{"formula": "unsupported (100) nanosheet comprising 8 cationic layers of t-Hf0.5Zr0.5O2 (P42/nmc)", "case": "indices based on a 3.6 × 3.6 × 5.2 Å unit cell, alternating Hf/Zr layers, 1 extra O (peroxo) per 37 Å² on each side", "xc": "r²SCAN+rVV10", "remark": "not checked against measurements; it may have no barrier to the lower form; only metastable", "surface stress along the cell's 5.18 Å edge (positive if tensile) [N/m]": -0.15, "surface stress perpendicular to the cell's 5.18 Å edge (positive if tensile) [N/m]": 5.03, "magnitude of the shear surface stress along the cell's 5.18 Å edge [N/m]": 0.04}
{"formula": "Si2H6 adsorbed on Si-terminated CoSi2(111) precovered with 3.4 acac per nm²", "case": "1.49 nm² cell, acac: acetylacetonate", "xc": "RPBE//rev-vdW-DF2", "remark": "the same calculation in rev-vdW-DF2 missed its lab check on clean surfaces; the layer has a lower arrangement that the search missed; the clean surface's cell may differ in width", "change in adsorption energy from the clean surface (positive if weaker) [eV]": -0.03}
{"formula": "Li/P co-doped rocksalt GaN with 8.33% Li and 8.33% P on the cation sites", "case": "stress-free, Ga40Li4P4N48 SQS supercell, one configuration", "xc": "r²SCAN+rVV10", "effective coordination number of N": 4.7, "mean bond length of N [Å]": 2.011}
{"formula": "the gas-phase oxidative addition Rh(Me-amd)(CO)2 + GeH4 → RhH(Me-amd)(GeH3)(CO)2", "case": "Me-amd: N,N'-dimethylacetamidinate", "xc": "ωB97X-D3(BJ)", "activation entropy at 298 K and 1 bar (from separated reactants, singlet path) [J/(mol K)]": -145.6, "zero-point contribution to the activation enthalpy (from separated reactants, singlet path) [kJ/mol]": 2.3}
{"formula": "fourth transition state in the aqueous cleavage of the Si-O bond of Si(OH)2F-OH by acid hydrolysis with H3O⁺", "case": "3 further explicit waters, etchant at 1 mol/L, associative path; at this point: Si-O breaks", "xc": "ωB97M-V/SMD//B3LYP-D4", "Si-O Wiberg bond order (bond to the leaving group)": 0.19, "intrinsic atomic orbital charge on the central Si [e]": 1.98, "intrinsic atomic orbital charge on the leaving O [e]": -0.74}
{"formula": "Fe_2 on Ru(0001)-(2×2)-O (0.25 ML, hcp sites)", "case": "lowest-energy configuration found, surface reaction allowed", "xc": "RPBE", "remark": "the same calculation in r2SCAN+rVV10 missed its lab check; it reacts with the surface, and a lower structure may well be missing", "binding energy per atom against isolated adatoms (positive if bound) [eV]": 0.91, "energy per atom relative to the bulk metal [eV]": 0.40, "binding energy per atom against free atoms (positive if bound) [eV]": 3.87}
{"formula": "sapphire (Al2O3)", "case": "lanthanum on the aluminum site paired with hafnium on the aluminum site, charge 0, spin 1/2, about C3 symmetry, nucleus: O with 3 Al at 1.84 to 1.98 Å and 1 Hf at 2.06 Å, 2.06 Å from the atom with the most spin, mean of 3 alike", "xc": "r²SCAN on HSE06 geometries", "remark": "in a test radical the isotropic part was over 25% off the all-electron value", "isotropic ¹⁷O hyperfine coupling a [MHz]": -1.64, "axial ¹⁷O hyperfine coupling b (A∥ = a + 2b) [MHz]": -2.48}
{"formula": "MoO2Cl2 adsorption on the bare tetragonal-phase SrTiO3(001) slab, TiO2 termination", "case": "associative (non-dissociative) adsorption at 0.83 nm⁻²", "xc": "ωB97M-V//r²SCAN+rVV10", "remark": "not checked against measurements; the real surface's reconstruction is left out; at best metastable, as a reacted form is lower in r2SCAN+rVV10", "adsorption energy (negative if bound) [eV]": -2.77}
{"formula": "bare Cu(111)", "case": "N atom (bonded to 2 C and Si) of intact adsorbed SiH2(NMe2)2, coverage 1.14 per nm²", "xc": "r²SCAN ΔSCF on r²SCAN+rVV10 geometries", "remark": "not checked against measurements", "initial-state part of the N 1s shift (relative to N bonded to 2 C and Si in gaseous SiH2(NMe2)2, after adding the adsorbate-free surface's work function) [eV]": 1.68}
{"formula": "amorphous Ga-Zn oxide (Ga:Zn = 1:1)", "case": "Zn atom (with a share of the trapped electrons; neighbours O at 2.00, 2.08 and 2.24 Å; nearest metal Zn at 2.42 Å; 2.84 Å from the defect) at an O vacancy holding one H (charge -1; as H on metal; the missing O was bonded to 1 Ga and 2 Zn; nearest metals Ga at 1.7 Å, Zn at 2.0 Å, Zn at 2.3 Å, Zn at 2.8 Å and Ga at 3.6 Å)", "xc": "HSE06 ΔSCF on r²SCAN geometries", "remark": "not checked against measurements; a learned potential made the glass; it may ionize in a larger cell; metals trap two of the electrons; without the cell's charged background, about 0.2 eV higher per unit of positive charge", "core-level Zn 2p binding-energy shift (relative to its element's mean in the defect-free film) [eV]": -0.33}
{"formula": "low-cristobalite SiO2 (101) facet terminated by single silanols at 4.9/nm²", "case": "C atom (in C6H15HfO3; bonded to 2 H, O and C; one of 3 alike) of the adsorbed product of the step O-H* + Hf(OEt)4 → O-Hf(OEt)3* + EtOH, 0.61 nm⁻² coverage", "xc": "PBEsol ΔSCF on r²SCAN+rVV10 geometries", "remark": "not checked against measurements; the product may have lower forms", "core-level C 1s binding-energy shift (relative to C bonded to 2 H, O and C in gaseous Hf(OEt)4) [eV]": -0.13}
{"formula": "SiH3SiHSiH3 on Si-terminated NbSi2(10-12) with a preadsorbed CH3O density of 7.8 × 10¹⁴ cm⁻²", "case": "surface cell area 1.53 nm²", "xc": "RPBE//rev-vdW-DF2", "remark": "the same calculation in rev-vdW-DF2 missed its lab check on clean surfaces; the surface itself rearranges; the layer rearranges into a higher form than its reference, and a lower one may exist", "formation energy (against SiH4(g) and H2(g)) [eV]": 2.57}